First-principles data

| Formula | Space group | Functional | Result |
|---|---|---|---|
| PrCo2As2 | I4/mmm | r2SCAN meta-GGA | Pr 5d orbital occupancy per atom 2.4; Pr 5d-band center vs. EF (occupied states) -2.95 eV; Co 3d orbital occupancy per atom 8.0; Co 3d-band center vs. EF (occupied states) -2.02 eV; As 4s orbital occupancy per atom 1.6; As 4s-band center vs. EF (occupied states) -12.20 eV |
| cubic Mg2Ir6B | Fm-3m | r2SCAN meta-GGA | Ir 5d orbital occupancy per atom 8.1; Ir 5d-band center vs. EF (occupied states) -3.00 eV; B 2p orbital occupancy per atom 2.7; B 2p-band center vs. EF (occupied states) -5.48 eV |
| monoclinic C11H14BrKN4O2Pt | C2/m | r2SCAN+rVV10 | Br 4p orbital occupancy per atom 5.7; occupied Br 4p band centre relative to the VBM -1.35 eV |
| monoclinic Ba2Sr3Ca | C2/c | r2SCAN meta-GGA | Ba 5p orbital occupancy per atom 6.0; Ba 5p-band center vs. EF (occupied states) -14.52 eV |
| tetragonal Mg4NiGa | I4/mcm | r2SCAN meta-GGA | Ni 3d orbital occupancy per atom 9.1; Ni 3d-band center vs. EF (occupied states) -1.79 eV; Ga 4s orbital occupancy per atom 1.6; Ga 4s-band center vs. EF (occupied states) -6.73 eV; Ga 4p orbital occupancy per atom 3.6; Ga 4p-band center vs. EF (occupied states) -2.69 eV |
| orthorhombic Ca3YSb2 | Immm | r2SCAN+rVV10 | Y 4d orbital occupancy per atom 2.4; Y 4d-band center vs. EF (occupied states) -2.00 eV; Sb 5s orbital occupancy per atom 1.7; Sb 5s-band center vs. EF (occupied states) -9.87 eV; Sb 5p orbital occupancy per atom 4.6; Sb 5p-band center vs. EF (occupied states) -3.04 eV |
| monoclinic Rb2Cd2Te2Se | C2/m | r2SCAN+rVV10 | Te 5p orbital occupancy per atom 5.1; occupied Te 5p band centre relative to the VBM -1.61 eV; Se 4p orbital occupancy per atom 5.3; occupied Se 4p band centre relative to the VBM -1.08 eV |
| hexagonal La3ScAs5 | P63/mcm | r2SCAN meta-GGA | As 4p orbital occupancy per atom 3.7; As 4p-band center vs. EF (occupied states) -2.02 eV |
| orthorhombic Rb2LiGaBi2 | Ibam | r2SCAN+rVV10 | Rb 4p orbital occupancy per atom 6.0; occupied Rb 4p band centre relative to the VBM -12.31 eV; Ga 4s orbital occupancy per atom 1.2; occupied Ga 4s band centre relative to the VBM -6.09 eV; Ga 4p orbital occupancy per atom 1.9; Bi 6s orbital occupancy per atom 1.7 |
| monoclinic Pt2Zn3 | C2/m | r2SCAN meta-GGA | Pt 5d orbital occupancy per atom 9.3; Pt 5d-band center vs. EF (occupied states) -3.31 eV; Zn 3d orbital occupancy per atom 10; Zn 3d-band center vs. EF (occupied states) -7.44 eV |
| trigonal Hf3TiSb2As2 | P3m1 | r2SCAN meta-GGA | Hf 5d orbital occupancy per atom 3.2; Hf 5d-band center vs. EF (occupied states) -3.09 eV; Ti 3d orbital occupancy per atom 3.0; Ti 3d-band center vs. EF (occupied states) -2.17 eV; Sb 5s orbital occupancy per atom 1.5; Sb 5s-band center vs. EF (occupied states) -10.05 eV |
| triclinic SrB4O6F2 | P-1 | r2SCAN meta-GGA | B 2p orbital occupancy per atom 1.0; occupied B 2p band centre relative to the VBM -4.96 eV; O 2p orbital occupancy per atom 4.9; occupied O 2p band centre relative to the VBM -2.81 eV; F 2p orbital occupancy per atom 5.6; occupied F 2p band centre relative to the VBM -3.39 eV |
| monoclinic Pd4PtBi | C2/m | r2SCAN meta-GGA | Bi 6p orbital occupancy per atom 2.9; Bi 6p-band center vs. EF (occupied states) -4.72 eV |
| tetragonal YPd7As2 | I4/mmm | r2SCAN meta-GGA | As 4p orbital occupancy per atom 3.5; As 4p-band center vs. EF (occupied states) -4.98 eV |
| MnAs2O7 | P21 | r2SCAN+U | Mn 3d orbital occupancy per atom 4.7; occupied Mn 3d band centre relative to the VBM -3.82 eV; As 4s orbital occupancy per atom 0.5; occupied As 4s band centre relative to the VBM -8.84 eV; As 4p orbital occupancy per atom 1.2; occupied As 4p band centre relative to the VBM -4.81 eV |
| V2Fe3Zn | P4/mmm | r2SCAN meta-GGA | V 3d orbital occupancy per atom 3.9; V 3d-band center vs. EF (occupied states) -2.50 eV; Fe 3d orbital occupancy per atom 6.8; Fe 3d-band center vs. EF (occupied states) -2.77 eV; Zn 3d orbital occupancy per atom 9.9; Zn 3d-band center vs. EF (occupied states) -7.58 eV |
| rhombohedral AuBi2As | R3m | r2SCAN+rVV10 | Au 5d orbital occupancy per atom 9.7; Au 5d-band center vs. EF (occupied states) -4.53 eV; Bi 6s orbital occupancy per atom 1.9; Bi 6s-band center vs. EF (occupied states) -10.88 eV; Bi 6p orbital occupancy per atom 3.0; Bi 6p-band center vs. EF (occupied states) -3.32 eV |
| tetragonal FeGeOTe | P4/nmm | r2SCAN meta-GGA | O 2p orbital occupancy per atom 5.2; O 2p-band center vs. EF (occupied states) -5.10 eV; Te 5s orbital occupancy per atom 1.8; Te 5s-band center vs. EF (occupied states) -11.71 eV; Te 5p orbital occupancy per atom 4.1; Te 5p-band center vs. EF (occupied states) -3.42 eV |
| orthorhombic AgRhF7 | Pnma | r2SCAN meta-GGA | Ag 4d orbital occupancy per atom 9.3; occupied Ag 4d band centre relative to the VBM -2.16 eV; Rh 4d orbital occupancy per atom 6.3; occupied Rh 4d band centre relative to the VBM -4.74 eV; F 2p orbital occupancy per atom 5.5; occupied F 2p band centre relative to the VBM -3.41 eV |
| rhombohedral YTa6Cl18 | R-3 | r2SCAN+rVV10 | Y 4d orbital occupancy per atom 1.6; Ta 5d orbital occupancy per atom 3.5; occupied Ta 5d band centre relative to the VBM -3.43 eV; Cl 3p orbital occupancy per atom 5.3; occupied Cl 3p band centre relative to the VBM -4.68 eV |
| Ba2N2Se | C2/c | r2SCAN+rVV10 | Ba 5p orbital occupancy per atom 6.0; occupied Ba 5p band centre relative to the VBM -13.36 eV; N 2p orbital occupancy per atom 3.6; occupied N 2p band centre relative to the VBM -5.29 eV; Se 4p orbital occupancy per atom 5.3; occupied Se 4p band centre relative to the VBM -2.24 eV |
| orthorhombic TlSr2ScO5 | Ima2 | r2SCAN meta-GGA | O 2p orbital occupancy per atom 5.1; occupied O 2p band centre relative to the VBM -1.76 eV |
| AgVO3·H2O | Pnma | r2SCAN+rVV10 | H 1s orbital occupancy per atom 0.3; occupied H 1s band centre relative to the VBM -7.23 eV |
| tetragonal FeZnGe4 | I4/mcm | r2SCAN meta-GGA | Fe 3d orbital occupancy per atom 7.1; Fe 3d-band center vs. EF (occupied states) -2.30 eV; Zn 3d orbital occupancy per atom 9.9; Zn 3d-band center vs. EF (occupied states) -8.14 eV; Ge 4s orbital occupancy per atom 1.5; Ge 4s-band center vs. EF (occupied states) -8.68 eV |
| KPd2P2 | C2/m | r2SCAN meta-GGA | K 3p orbital occupancy per atom 6.0; K 3p-band center vs. EF (occupied states) -15.19 eV; Pd 4d orbital occupancy per atom 9.2; Pd 4d-band center vs. EF (occupied states) -4.05 eV; P 3p orbital occupancy per atom 3.7; P 3p-band center vs. EF (occupied states) -4.25 eV |
| tetragonal Ti2ZnSn | I4/mmm | r2SCAN meta-GGA | Sn 5p orbital occupancy per atom 3.5; Sn 5p-band center vs. EF (occupied states) -3.36 eV |
| trigonal Ca2RuGa6 | P-3m1 | r2SCAN meta-GGA | Ru 4d orbital occupancy per atom 7.6; Ru 4d-band center vs. EF (occupied states) -2.02 eV; Ga 4s orbital occupancy per atom 1.2; Ga 4s-band center vs. EF (occupied states) -6.24 eV; Ga 4p orbital occupancy per atom 2.2; Ga 4p-band center vs. EF (occupied states) -3.24 eV |
| monoclinic Ba2LaTaO6 | C2/m | r2SCAN meta-GGA | Ta 5d orbital occupancy per atom 2.4; occupied Ta 5d band centre relative to the VBM -2.96 eV; O 2p orbital occupancy per atom 5.0; occupied O 2p band centre relative to the VBM -1.50 eV |
| triclinic C15H10BrFO2S | P-1 | r2SCAN+rVV10 | S 3p orbital occupancy per atom 2.8; occupied S 3p band centre relative to the VBM -5.05 eV; Br 4p orbital occupancy per atom 5.0; occupied Br 4p band centre relative to the VBM -2.45 eV; F 2p orbital occupancy per atom 5.2; occupied F 2p band centre relative to the VBM -6.40 eV |
| orthorhombic GeNbS3 | Pnma | r2SCAN+rVV10 | Ge 4s orbital occupancy per atom 1.7; Ge 4s-band center vs. EF (occupied states) -7.14 eV; Ge 4p orbital occupancy per atom 1.9; Nb 4d orbital occupancy per atom 3.9; S 3p orbital occupancy per atom 4.4; S 3p-band center vs. EF (occupied states) -3.66 eV |
| tetragonal TiCu5In2 | P4/mmm | r2SCAN meta-GGA | In 5p orbital occupancy per atom 3.0; In 5p-band center vs. EF (occupied states) -3.45 eV |
| hexagonal Rb3Sb | - | r2SCAN+rVV10 | Rb 4p orbital occupancy per atom 6.0; occupied Rb 4p band centre relative to the VBM -12.27 eV; Sb 5s orbital occupancy per atom 1.8; occupied Sb 5s band centre relative to the VBM -7.24 eV; Sb 5p orbital occupancy per atom 4.7; occupied Sb 5p band centre relative to the VBM -0.37 eV |